Calculated properties

AgBiO2 (P21/m)
functional: r²SCAN+rVV10
E<sub>f</sub>: -0.88 eV/atom

chalcopyrite MgSiAs<sub>2</sub>
functional: HSE06+D3
E<sub>f</sub>: -0.37 eV/atom